Computed values

ordered CsRb$_{0.5}$K$_{0.5}$TeO$_3$ (P$\bar{3}$m1); DFT-r2SCAN; electron density-of-states effective mass 2.5 m_0; N$_C$ (300 K) 9.8e+19 cm^-3; spacing of the two lowest CBs 0.71 eV; hole effective mass m$_h$* 5.1 m_0; m$_{dh}$* 13 m_0; effective DOS N$_v$ (T = 300 K) 1.2e+21 cm^-3
TcLaNa$_2$N$_4$ (Pmn2$_1$); DFT-r2SCAN; electron density-of-states effective mass 5.8 m_0; N$_C$ (300 K) 3.5e+20 cm^-3; spacing of the two lowest CBs 0.00 eV; hole effective mass m$_h$* 3.9 m_0; m$_{dh}$* 8.6 m_0; effective DOS N$_v$ (T = 300 K) 6.4e+20 cm^-3
CsNaNpBr6 (P-31c); r2SCAN+rVV10; electron density-of-states effective mass 12 m_0; N$_C$ (300 K) 1e+21 cm^-3; ΔE to next CB (same spin) 0.00 eV; energy of the opposite-spin conduction band minimum above the CBM 0.60 eV; hole effective mass m$_h$* 48 m_0; m$_{dh}$* 16 m_0
Np$_2$NaCs$_3$O$_9$ (P$\bar{3}$m1); DFT-r2SCAN; electron density-of-states effective mass 34 m_0; N$_C$ (300 K) 5e+21 cm^-3; spacing of the two lowest CBs 0.00 eV; hole effective mass m$_h$* 3.3 m_0; m$_{dh}$* 6.8 m_0; effective DOS N$_v$ (T = 300 K) 4.4e+20 cm^-3
Na3LiNiSeO6 (C2); r2SCAN+U; electron density-of-states effective mass 0.36 m_0; N$_C$ (300 K) 5.4e+18 cm^-3; ΔE to next CB (same spin) 1.94 eV; energy of the opposite-spin conduction band minimum above the CBM 0.08 eV; hole effective mass m$_h$* 8.3 m_0; m$_{dh}$* 12 m_0
GaO$_3$H$_3$ (R$\bar{3}$); DFT-r2SCAN; electron density-of-states effective mass 0.38 m_0; N$_C$ (300 K) 5.9e+18 cm^-3; spacing of the two lowest CBs 3.84 eV; hole effective mass m$_h$* 8.3 m_0; m$_{dh}$* 18 m_0; effective DOS N$_v$ (T = 300 K) 2e+21 cm^-3
GaNa$_6$F$_{12}$ (R$\bar{3}$); DFT-r2SCAN; electron density-of-states effective mass 2.2 m_0; N$_C$ (300 K) 8.1e+19 cm^-3; ΔE to next CB (same spin) 0.34 eV; hole effective mass m$_h$* 27 m_0; m$_{dh}$* 23 m_0; effective DOS N$_v$ (T = 300 K) 2.7e+21 cm^-3
ordered K$_{1.5}$Na$_{0.5}$CoCl$_4$ (P$\bar{3}$m1); r2SCAN+U+rVV10; electron density-of-states effective mass 9.2 m_0; N$_C$ (300 K) 7e+20 cm^-3; ΔE to next CB (same spin) 0.05 eV; hole effective mass m$_h$* 22 m_0; m$_{dh}$* 12 m_0; effective DOS N$_v$ (T = 300 K) 1e+21 cm^-3
NbRb$_2$I$_5$Br (I4mm); r2SCAN+rVV10; electron density-of-states effective mass 1.8 m_0; N$_C$ (300 K) 6.2e+19 cm^-3; ΔE to next CB (same spin) 0.06 eV; hole effective mass m$_h$* 11 m_0; m$_{dh}$* 7.4 m_0; effective DOS N$_v$ (T = 300 K) 5.1e+20 cm^-3
Zr2Pt2AlBi (I-42d, no. 122); DFT-r2SCAN; electron density-of-states effective mass 0.89 m_0; N$_C$ (300 K) 2.1e+19 cm^-3; spacing of the two lowest CBs 0.06 eV; hole effective mass m$_h$* 1.8 m_0; m$_{dh}$* 5.4 m_0; effective DOS N$_v$ (T = 300 K) 3.1e+20 cm^-3
ScBe$_2$KCl$_8$ (R$\bar{3}$); r2SCAN+rVV10; electron density-of-states effective mass 15 m_0; N$_C$ (300 K) 1.4e+21 cm^-3; spacing of the two lowest CBs 0.00 eV; hole effective mass m$_h$* 5.1 m_0; m$_{dh}$* 9.4 m_0; effective DOS N$_v$ (T = 300 K) 7.2e+20 cm^-3
Sr3InP3 (Pnma); r2SCAN+rVV10; electron density-of-states effective mass 0.61 m_0; N$_C$ (300 K) 1.2e+19 cm^-3; spacing of the two lowest CBs 0.00 eV; hole effective mass m$_h$* 0.63 m_0; m$_{dh}$* 0.83 m_0; effective DOS N$_v$ (T = 300 K) 1.9e+19 cm^-3
CoZnCs$_6$O$_5$ (Cm); r2SCAN+U+rVV10; electron density-of-states effective mass 0.27 m_0; N$_C$ (300 K) 3.5e+18 cm^-3; ΔE to next CB (same spin) 0.99 eV; energy of the opposite-spin conduction band minimum above the CBM 0.15 eV; m$_{dh}$* 12 m_0; effective DOS N$_v$ (T = 300 K) 1e+21 cm^-3
C26H22N2O10S2 (P-1); r2SCAN+rVV10; electron density-of-states effective mass 12 m_0; N$_C$ (300 K) 1e+21 cm^-3; spacing of the two lowest CBs 1.12 eV; hole effective mass m$_h$* 6.9 m_0; m$_{dh}$* 5.9 m_0; effective DOS N$_v$ (T = 300 K) 3.6e+20 cm^-3
CoMg$_{30}$SrO$_{32}$ (P4/mmm); r2SCAN+U; electron density-of-states effective mass 7.9 m_0; N$_C$ (300 K) 5.6e+20 cm^-3; ΔE to next CB (same spin) 0.78 eV; energy of the opposite-spin conduction band minimum above the CBM 0.82 eV; hole effective mass m$_h$* 1.8 m_0; m$_{dh}$* 3.9 m_0
NpK$_3$Cl$_6$ (P2$_1$/c); r2SCAN+rVV10; electron density-of-states effective mass 18 m_0; N$_C$ (300 K) 1.9e+21 cm^-3; ΔE to next CB (same spin) 0.00 eV; energy of the opposite-spin conduction band minimum above the CBM 0.77 eV; m$_{dh}$* 17 m_0; effective DOS N$_v$ (T = 300 K) 1.8e+21 cm^-3